Q: What does GGA-PBEsol give for VSnH (P-6m2)?
A: The bulk modulus K is 135 GPa.

Task: estimate the GGA-PBEsol result for ordered Sc0.5In0.5N (P2/m, No. 10).
Answer: bulk modulus K 195 GPa

Q: What does PET-OMat-S (machine-learned potential) give for magnesium cadmium zinc sulfide (Mg2CdZn2S5) (R3m, No. 160)?
A: The bulk modulus K is 58 GPa.

Q: What does PET-OMat-S (machine-learned potential) give for GeSi3C3Sn (Cm)?
A: The bulk modulus K is 136 GPa.

Q: What does MACE-MPA-0 (machine-learned potential) give for ordered In0.4Al0.6As (C2, No. 5)?
A: The bulk modulus K is 67 GPa.

Task: estimate the GGA-PBEsol result for calcium magnesium telluride (CaMgTe2) (P3m1, No. 156).
Answer: bulk modulus K 30 GPa

Task: estimate the PET-OMat-S (machine-learned potential) result for tantalum niobium carbide (Ta2NbC3) (Immm, No. 71).
Answer: bulk modulus K 307 GPa

Q: What does PET-OMat-S+D3(BJ) (machine-learned potential) give for Cs2Ga2TeS3 (P1)?
A: The bulk modulus K is 16 GPa.